First-principles data

Compound	Space group	Theory	Electron band mass [m_e]
NaYTeSe	R3m, #160	r2SCAN+rVV10	0.50
C$_{18}$H$_{30}$N$_8$NiO$_{10}$	P$\bar{1}$, #2	r2SCAN+rVV10	4.20
Tl$_2$PbOsO$_6$	R$\bar{3}$, #148	r2SCAN meta-GGA	1.10
Mg$_2$Co$_3$CrS$_8$	R$\bar{3}$m, #166	r2SCAN meta-GGA	0.83